At the LDA level, the (10-11) D019 SnTi3 surface (10.3 Å film) shows an E_vac − EF of 3.18 eV.

At the PET-OMAD-S (machine-learned potential) level, the Al_Ga defect (site 3 of 3) in tetragonal Ga5InSb6 [P-4m2] (1 in 10) shows a substitution energy of 0.03 eV.

According to PBEsol, the Cd_In defect in tetragonal InPd2Zr3 [P4/mmm] (1 in 4) has a density of states N(E) averaged over approximately EF ± 0.4 eV of 0.923 states/eV per atom.

At the HISS level, the (100) tetragonal Cl4Cs2O2Os surface [I4/mmm] (10.8 Å film) shows a calculated bandgap of 3.86 eV.

At the PBEsol level, trigonal Ag2AuC3Ni9 [P-3m1] shows a calculated bandgap of 0.00 eV.

At the r2SCAN level, Cl substituting for Se in Ga2Se2Te [I41md] (1 in 12) shows a substitution energy of 0.96 eV.

According to r2SCAN, tetragonal FeO4Rb2Tl [I-4] (remark: not the ground state) has an E_form of -1.42 eV/atom.

At the evGW@r2SCAN level, the In_Sr defect in double perovskite strontium aluminum tantalate [Fm-3m] (1 in 8) shows a calculated maximum gap around the Fermi energy of 2.708 eV and a calculated HOMO-LUMO energy gap ΔEHL of 2.016 eV.

At the HSE06 level, the neutral V_Y defect in cubic LaOs4Y [F-43m] (48-atom cell) shows a density of states N(E) averaged over approximately EF ± 0.4 eV of 0.835 states/eV per atom.

At the HSE06 level, the (100) tetragonal BaGaPd2Sb surface [P4/nmm] (6.9 Å film) shows an E_vac − EF of 3.44 eV.

At the PBEsol level, Pd2Pt3Ni2 [Fmm2] shows a total magnetic moment per atom of 0.27 Bohr magnetons per atom.

According to RS-DDH, the neutral V_As defect (site 3 of 4) in rhombohedral Al4As4B3P3 [R3m] (56-atom cell) has a total spin moment per cell of 1 Bohr magnetons and a largest local magnetic moment (spin contribution) of 0.083 Bohr magnetons.